When the (101) Mg$_{5}$Y surface (space group P4/mmm) (16.7 Å film) is calculated with DFT (r2SCAN), the surface energy is 0.96 J/m².

We ran DFT (r2SCAN) on the (100) MgLaAgSi$_{2}$ surface (space group I$\bar{4}$m2) (8.5 Å film) and found that its surface energy is 1.28 J/m².

We ran DFT (r2SCAN) on the (11$\bar{2}$0) Au$_{3}$Ag surface (space group P$\bar{6}$m2) (8.6 Å film) and found that its surface energy is 1.03 J/m².

We ran hybrid DFT (HSE06) on the (001) LaZnGa$_{3}$ surface (space group P2$_{1}$/m) (22.8 Å film) (remark: doubtful: it includes the strain energy of another functional's geometry) and found that its surface energy is 0.94 J/m².

We ran r2SCAN+SOC on the (001) surface of Ca3Pd2As4 (space group C2/m) (16.1 Å film) and found that its surface energy is 0.72 J/m².

We ran DFT (r2SCAN) on the (110) AcOH surface (space group F$\bar{4}$3m) (10.3 Å film) and found that its surface energy is 0.76 J/m².

We ran DFT (LDA) on the (100) K$_{2}$PtAs$_{2}$ surface (space group Cmcm) (9.5 Å film) (remark: doubtful: it includes the strain energy of another functional's geometry) and found that its surface energy is 0.47 J/m².

We ran HISS on the (100) Mn$_{3}$Ga$_{2}$Al surface (space group Cmmm) (5.7 Å film) (remark: doubtful: it includes the strain energy of another functional's geometry) and found that its surface energy is 0.75 J/m².

We ran DFT (PBEsol) on the (100) CaMgZn$_{2}$Al surface (space group I$\bar{4}$m2) (10.5 Å film) and found that its surface energy is 1.01 J/m².

We ran DFT (PBEsol) on the (10$\bar{1}$1) Ni$_{3}$Cu$_{2}$ surface (space group R$\bar{3}$m) (4.3 Å film) and found that its surface energy is 2.39 J/m².

We ran hybrid DFT (HSE06) on the (11-20) surface of Y2SiSe (space group R-3m) (6.1 Å film) (remark: doubtful: it includes the strain energy of another functional's geometry) and found that its surface energy is 1.42 J/m².

When the (100) surface of Zr5Ru (space group C2/m) (5.1 Å film) is calculated with TM (remark: doubtful: it includes the strain energy of another functional's geometry), the surface energy is 1.84 J/m².

We ran HSE12s on the (100) MgNi$_{2}$Si$_{2}$ surface (space group I4/mmm) (5.7 Å film) (remark: doubtful: it includes the strain energy of another functional's geometry) and found that its surface energy is 1.39 J/m².

We ran r2SCAN+SOC on the (11$\bar{2}$0) ScInSe$_{2}$ surface (space group R3m) (3.8 Å film) (remark: doubtful: it includes the strain energy of another functional's geometry) and found that its surface energy is 0.37 J/m².

When the (101) Y$_{3}$Ag$_{2}$In surface (space group P4/mmm) (13.7 Å film) is calculated with TM (remark: doubtful: it includes the strain energy of another functional's geometry), the surface energy is 1.43 J/m².

We ran hybrid DFT (HSE06) on the (11$\bar{2}$0) KBiSeTe surface (space group R3m) (6.6 Å film) and found that its surface energy is 0.40 J/m².

When the (001) surface of monoclinic Y2O3 (space group C2/m) (14.0 Å film) is calculated with DFT (r2SCAN), the surface energy is 2.46 J/m². As measured, Y2O3 (monoclinic, C2/m) has a mean surface energy of 2.78 J/m² (surface enthalpy).

We ran PET-MAD-S 1.6 (machine-learned potential) on the (100) La$_{2}$Ir$_{2}$Pt$_{2}$P$_{3}$ surface (space group I$\bar{4}$m2) (8.2 Å film) and found that its surface energy is 1.40 J/m².

We ran SevenNet-0 (machine-learned potential) on the (100) CeSbTe surface (space group P4/nmm) (8.6 Å film) and found that its surface energy is 0.58 J/m².

We ran HSEsol on the (010) surface of Ge2Sb2SeTe4 (space group Cm) (11.8 Å film) (remark: doubtful: it includes the strain energy of another functional's geometry) and found that its surface energy is 0.11 J/m².

When the (001) NbW$_{6}$Mo$_{5}$ surface (space group Immm) (20.1 Å film) is calculated with BEEF-vdW (remark: doubtful: it includes the strain energy of another functional's geometry), the surface energy is 3.21 J/m².

We ran DFT (r2SCAN) on the (100) YScAs surface (space group P4/nmm) (10.2 Å film) and found that its surface energy is 1.27 J/m².

We ran DFT (PBEsol) on the (100) HgZn$_{2}$Te$_{3}$ surface (space group I$\bar{4}$m2) (8.8 Å film) and found that its surface energy is 0.27 J/m².

We ran hybrid DFT (HSE06) on the (010) Hf$_{3}$Pd$_{2}$NiGaAl$_{2}$ surface (space group Amm2) (12.2 Å film) (remark: doubtful: it includes the strain energy of another functional's geometry) and found that its surface energy is 2.15 J/m².